First-principles data

## MgSnP in P4/nmm, (100) surface, 17.5 Å film
r²SCAN+SOC results
remark: doubtful: it includes the strain energy of another functional's geometry
surface energy γ: 0.51 J/m²